DFT results

Crystal  Symmetry  System  Method  Remark  Result  experiment
monoclinic RuCo₂PtAl₄  C2/m  -  r2SCAN  -  lattice parameter a 5.795 Å; b-axis lattice constant 11.53 Å; unit-cell edge length c 2.996 Å  -
NiTa2O6  P42/mnm  Ge substituting for Ni, 1 in 4  r2SCAN  -  lattice parameter a 4.746 Å; unit-cell edge length c 9.200 Å; average of the 6 shortest interatomic distances from the doping site 2.183 Å; atomic volume change ΔΩ/Ω_0 2.068 %  -
Ru5Co  P-3m1  Ag substituting for Ru (site 5 of 5), 10% Ag  PBEsol  -  lattice parameter a 2.678 Å; unit-cell edge length c 25.42 Å; average of the 12 shortest interatomic distances from the doping site 2.773 Å; atomic volume change ΔΩ/Ω_0 2.121 %  -
tetragonal MnCoTe₂  P4̄m2  -  rVV10  doubtful  lattice parameter a 3.864 Å; unit-cell edge length c 6.317 Å; ρ 6.499 g/cc; mean nearest-neighbor separation 2.589 Å; avg. interlayer spacing 6.317 Å  -
monoclinic Rb₂LaInO₄  P2/m  -  HSE06  -  lattice parameter a 6.069 Å; b-axis lattice constant 3.564 Å; unit-cell edge length c 6.843 Å; ρ 5.754 g/cc; mean nearest-neighbor separation 2.448 Å; mean bond length at the Rb site for 6-fold coordination 2.921 Å  -
tetragonal V₃W₂Al  P4/mmm  -  r2SCAN  -  lattice parameter a 3.123 Å; unit-cell edge length c 8.862 Å; ρ 10.52 g/cc; mean nearest-neighbor separation 2.633 Å; shortest interatomic contact 2.609 Å  -
orthorhombic Al₅Sb₃Se₃  Pmm2  Si dopant on an Al site (next to 3 Sb and 1 Se), 1 in 20  r2SCAN  -  lattice parameter a 4.195 Å; b-axis lattice constant 12.44 Å; unit-cell edge length c 5.976 Å; average of the 4 shortest interatomic distances from the doping site 2.542 Å; atomic volume change ΔΩ/Ω_0 -0.237 %  -
rhombohedral ordered HfAs₀.₅P₀.₅  R3̄m  Zr dopant on a Hf site, 1 in 32  r2SCAN  -  lattice parameter a 3.741 Å; unit-cell edge length c 18.60 Å; average of the 6 shortest interatomic distances from the doping site 2.679 Å; atomic volume change ΔΩ/Ω_0 0.102 %  -
rhombohedral TlBiSSe  R3m  -  r2SCAN  -  lattice parameter a 4.197 Å; unit-cell edge length c 22.58 Å  -
orthorhombic ScAsSe  Pnma  -  r2SCAN  -  lattice parameter a 6.941 Å; b-axis lattice constant 3.717 Å; unit-cell edge length c 9.209 Å  -
monoclinic ordered Sr₀.₂Ca₀.₈S  C2/m  -  r2SCAN  -  lattice parameter a 13.53 Å; b-axis lattice constant 4.077 Å; unit-cell edge length c 9.996 Å  -
triclinic NbReS₄  P1̄  vanadium dopant on a Nb site, 1 in 6  r²SCAN+D3(BJ)  doubtful: the cells may differ in a second way, such as a distortion that only some of them made, so their differences needn't come from the stated change  lattice parameter a 6.365 Å; b-axis lattice constant 6.582 Å; unit-cell edge length c 6.561 Å; atomic volume change ΔΩ/Ω_0 -0.902 %  -
rhombohedral YScO₃ (yttrium scandate)  R3̄  -  HSE06  -  lattice parameter a 5.530 Å; unit-cell edge length c 14.70 Å; ρ 4.653 g/cc; mean nearest-neighbor separation 2.111 Å; shortest interatomic contact 2.087 Å  YScO3 (perovskite, Pnma): density = 4.931 g/cm³ (from unit-cell volume)
Cr2Mn3Al  P4/mmm  -  PBEsol  -  lattice parameter a 2.796 Å; unit-cell edge length c 8.508 Å; ρ 7.383 g/cc; mean nearest-neighbor separation 2.390 Å; shortest interatomic contact 2.344 Å  -
cotunnite-type tin(II) chloride  -  Al dopant on a Sn site, 1 in 8  rev-vdW-DF2  -  lattice parameter a 7.886 Å; b-axis lattice constant 4.171 Å; unit-cell edge length c 9.519 Å; average of the 7 shortest interatomic distances from the doping site 2.801 Å; atomic volume change ΔΩ/Ω_0 0.736 %  -
D022 Pd₃In  -  Sn dopant on a Pd site (site 2 of 2), 1 in 24  r2SCAN  -  lattice parameter a 4.075 Å; unit-cell edge length c 7.848 Å; average of the 12 shortest interatomic distances from the doping site 2.865 Å; atomic volume change ΔΩ/Ω_0 1.441 %  -